First-principles data

Q: What does r²SCAN+D3(BJ) give for SnGeBi4Te8 [Cm] (+3% uniaxial strain along [010])?
A: The volume per atom is 34 Å^3/atom.

Q: What does r²SCAN give for Ca3SbBrCl2 [P4/mmm]?
A: The bulk modulus B is 34 GPa.

Q: What does r²SCAN give for CdZnMg2O4 [P-1]?
A: The median of the optical transition energies is 9.233 eV and the relative energy vs. C2/m ordering is 3.979 meV per atom.

Q: What does HSE give for La4As2SSe2 [C2/m] (-1% uniaxial strain along [010])?
A: The N(E) within ~0.2 eV of EF is 0.228 states/eV per atom.

Q: What does B1WC give for RuMg2H6 [Fm-3m] (+2% uniaxial strain along [111], other dimensions held)?
A: The computed smallest valence-to-conduction band gap at the same k-point is 4.377 eV.

Q: What does HSE give for AlGa3PSb3 [R3m]?
A: The computed bandgap energy is 0.0 eV.

Task: estimate the GGA-PBEsol result for In8AsPS4 [Amm2].
Answer: volume per atom 25 Å^3/atom

Q: What does HSE give for MgCd3S2Se2 [Cmmm] (+0.5% uniaxial strain along [010])?
A: The computed smallest valence-to-conduction band gap at the same k-point is 0.558 eV.

Task: estimate the GGA-PBEsol result for MoSbO5 [C2/c] (at 4 GPa).
Answer: N(E) within ~0.4 eV of EF 0.154 states/eV per atom

Task: estimate the r²SCAN-L result for PdNi6 [R-3m] (remark: doubtful: it includes the strain energy of another functional's geometry).
Answer: formation energy from the elements 0.1 eV per atom

Task: estimate the optB88-vdW result for B2 MoW (+2% biaxial strain in the (001) plane) (remark: without LO-TO splitting).
Answer: ω_max(Γ) 163 cm⁻¹

Task: estimate the GLLB-SC result for BeTe [F-43m].
Answer: me* 0.36 m_e

Q: What does AM05 give for InSbF6 [R-3] (on the lattice of InAsF6)?
A: The hole effective mass (harmonic mean over directions) is 3.690 m_e.

Q: What does HSE give for WYbMg2O6 [R3] (remark: 4f levels left out)?
A: The computed smallest valence-to-conduction band gap at the same k-point is 4.938 eV.

Task: estimate the mBEEF result for FeNaK2Br6 [Fm-3m] (remark: not the ground state; doubtful).
Answer: me* 3.56 m_e

Q: What does PBEsol+U give for Mg2MoInO6 [R3]?
A: The total magnetic moment per atom is 0.1 μB per atom.